{"compound": "amorphous Al2O3 with 7.2 OH per nm²", "system": "reaction MoF6 → MoF5* + F* at a full inhibitor layer of butylphosphonic acid (bound by BuPO3H2 + OH* → PC4H10O3* + H2O; 5.4 per nm²), less one molecule per cell,, 1.11 nm² cell", "method": "optB88-vdW//r²SCAN+rVV10", "remark": "not checked against measurements; a higher saddle may lie on the way; an unconfirmed saddle; one patch of a glass that a learned potential made; the reference layer relaxed to a lower form; the slab has a lower form", "ΔE_TS = E_TS(with inhibitor) − E_TS(without inhibitor), best site on each surface [eV]": 0.93}
{"compound": "amorphous HfO2 with 6.7 F per nm²", "system": "reaction MoO2Cl2 → MoO2Cl* + Cl* at a full inhibitor layer of butanethiol (bound by BuSH + F* → C4H9S* + HF; 4.2 per nm²), less one molecule per cell,, 1.19 nm² cell", "method": "HSE06-D3(BJ)//r²SCAN+rVV10", "remark": "not checked against measurements; an unconfirmed saddle; one patch of a glass that a learned potential made; the slab has a lower form", "ΔE_TS = E_TS(with inhibitor) − E_TS(without inhibitor), best site on each surface [eV]": 0.92}
{"compound": "pristine Cu(111)", "system": "reaction Ru(tmm)(CO)3 → Ru(tmm)(CO)2* + CO* (Ru(tmm)(CO)3 = tricarbonyl(trimethylenemethane)ruthenium) at a full inhibitor layer of diethyl sulfide (bound by Et2S → C4H9S* + ½ H2; 2.7 per nm²), 1.48 nm² periodic slab model", "method": "r²SCAN+rVV10", "remark": "not checked against measurements; the inhibitors move aside, over an unknown barrier; the top may be a constrained point on the way into the layer", "ΔE_TS = E_TS(with inhibitor) − E_TS(without inhibitor), best site on each surface [eV]": 1.10}
{"compound": "amorphous-like RuO2 layer on Ru(0001) with 3.8 surface OH per nm² (modelling Ru's native oxide)", "system": "reaction Ru(EtCp)2 → C14H17Ru* + H* (by C-H scission; Ru(EtCp)2 = bis(ethylcyclopentadienyl)ruthenium) at a full inhibitor layer of (dimethylamino)trimethylsilane (bound by SiMe3(NMe2) + H* → SiC3H9* + C2H7N; 2.5 per nm²), 1.57 nm² periodic slab model", "method": "r²SCAN+rVV10", "remark": "not checked against measurements; from a constrained structure, not a true saddle; one patch of a glass that a learned potential made", "ΔE_TS = E_TS(with inhibitor) − E_TS(without inhibitor), best site on each surface [eV]": 2.20}
{"compound": "pristine W(110)", "system": "reaction MoCl5 → MoCl4* + Cl* at a full inhibitor layer of butylsilane (bound by SiH3(nBu) → SiC4H11* + ½ H2; 4.7 per nm²), 1.48 nm² periodic slab model", "method": "r²SCAN+rVV10", "remark": "not checked against measurements; other bonds change too; the inhibitors move aside, over an unknown barrier; the top is only an upper limit; the top may be a constrained point on the way into the layer", "ΔE_TS = E_TS(with inhibitor) − E_TS(without inhibitor), best site on each surface [eV]": 6.45}
{"compound": "amorphous MoO3, OH coverage 4.1 nm⁻² (native MoOx model)", "system": "reaction Ru(tmm)(CO)3 → Ru(tmm)(CO)2* + CO (Ru(tmm)(CO)3 = tricarbonyl(trimethylenemethane)ruthenium) at a full inhibitor layer of acetic acid (bound by AcOH + OH* → C2H3O2* + H2O; 4.1 per nm²), 1.46 nm² periodic slab model", "method": "HSE06-D3(BJ)//r²SCAN+rVV10", "remark": "not checked against measurements; from a constrained structure, not a true saddle; one patch of a glass that a learned potential made; the reference layer relaxed to a lower form", "ΔE_TS = E_TS(with inhibitor) − E_TS(without inhibitor), best site on each surface [eV]": 0.09}
{"compound": "OH-terminated amorphous SiO2 (4.1 OH nm⁻²)", "system": "reaction O-H* + Ta(NtBu)(NMe2)3 → O-Ta(NtBu)(NMe2)2* + HNMe2 (Ta(NtBu)(NMe2)3 = (tert-butylimido)tris(dimethylamido)tantalum) at a full inhibitor layer of (dimethylamino)trimethylsilane (bound by SiMe3(NMe2) + H* → SiC3H9* + C2H7N; 2.8 per nm²), less one molecule per cell,, 1.45 nm² periodic slab model", "method": "optB88-vdW//r²SCAN+rVV10", "remark": "not checked against measurements; includes a rearrangement of the surface; one patch of a glass that a learned potential made; the slab has a lower form", "ΔE_TS = E_TS(with inhibitor) − E_TS(without inhibitor), best site on each surface [eV]": 0.57}
{"compound": "pristine Mo(110)", "system": "reaction MoF6 → MoF5* + F* at a full inhibitor layer of 3-hexyne (bound by hexyne → C6H9* + ½ H2; 3.3 per nm²), 1.54 nm² periodic slab model", "method": "optB88-vdW//r²SCAN+rVV10", "remark": "not checked against measurements; the top may be a constrained point on the way into the layer", "ΔE_TS = E_TS(with inhibitor) − E_TS(without inhibitor), best site on each surface [eV]": 2.23}